First-principles data

Calculations on TiRuNi2Ge2 (P4mm) with HSE06 hybrid DFT yield a formation energy of -0.37 eV/atom.
Calculations on monoclinic GaTlCl₆ (C2) with DFT (PBEsol) (remark: doubtful: it includes the strain energy of another functional's geometry) yield a formation energy of -0.98 eV/atom.
Calculations on tetragonal ordered Zr₀.₅Ti₀.₅PdSi (I-4) with r²SCAN+rVV10 (remark: doubtful: it includes the strain energy of another functional's geometry) yield a formation energy of -0.25 eV/atom.
With r2SCAN meta-GGA, we obtain for orthorhombic Nb₆WTa₅ (Immm) a formation energy of 0.00 eV/atom.
With PET-OMat-S (machine-learned potential), we obtain for monoclinic Ni₃Pt₄Ir₂Fe₃ (P2/m) a formation energy of -0.14 eV/atom.
With mBEEF, we obtain for tetragonal NiCuTi₄ (P4/mmm) (remark: doubtful: it includes the strain energy of another functional's geometry) a formation energy of -0.23 eV/atom.
Calculations on cubic Ag₇Ir (Fm-3m) with SevenNet-l3i5 (machine-learned potential) yield a formation energy of 0.21 eV/atom.
With MACE-MPA-0 (machine-learned potential), we obtain for tetragonal NiRu₂Ti (P4/mmm) a formation energy of -0.29 eV/atom.
Calculations on monoclinic Sn₄Au₂La₃ (C2/m) with DFT (PBEsol) yield a formation energy of -0.80 eV/atom.
With DFT (PBEsol), we obtain for SrPbCl6 (R-3) a formation energy of -1.32 eV/atom.
Calculations on monoclinic ZnNbI₄ (C2/m) with PET-MAD-S 1.6 (machine-learned potential) (remark: doubtful: it includes the strain energy of another functional's geometry) yield a formation energy of -0.53 eV/atom.
With OFR2, we obtain for tetragonal Ta₃B₂ (P4/mbm) a formation energy of -0.70 eV/atom.
Calculations on SrAuBi (P63/mmc) with DFT (PBEsol) yield a formation energy of -0.75 eV/atom.
Calculations on monoclinic ordered Cd₂Sn₀.₅Si₀.₅O₄ (P2/m) with LAK yield a formation energy of -1.79 eV/atom.
Calculations on orthorhombic Cd₄PbSe₅ (Imm2) with PET-MAD-S 1.6 (machine-learned potential) yield a formation energy of -0.68 eV/atom.
Calculations on TiPd2Co (P4/mmm) with RPA@PBEsol (remark: doubtful: it includes the strain energy of another functional's geometry) yield a formation energy of -0.47 eV/atom.